Calculated properties

| Crystal | Symmetry | Method | Excess enthalpy over a mechanical mixture of R3m CdInSbS and R3m HgInSbS [meV atom⁻¹] |
|---|---|---|---|
| In3HgCd2Sb3S3 | Cm | AM05 | -1.402 |